DFT results

PBEsol on rescaled r2SCAN geometries gives interstitial O in Ti2AlC in P63/mmc (most stable site, O next to 3 Al and 2 Ti, O taken from H2O with release of H2) (remark: not checked against measurements) an energy of solution ΔE$_{sol}$ (ZPE not included) of -1.26 eV and a heat of solution with the ZPE correction calculated in r2SCAN of -1.48 eV.
PBE0-D3(BJ) on r2SCAN+rVV10 geometries gives one Xe atom in amorphous SiOCN with 11% H (modelled as Si40O40N18C10H14) (at one cell's lowest site, centred 2.84 Å from the nearest atom of the undisturbed glass, closest contact Xe to H 2.87 Å) (remark: not checked against measurements; the glass is a bond-switching model) a gas insertion energy E$_{ins}$ (w.r.t. the free gas, negative for binding) of -0.43 eV.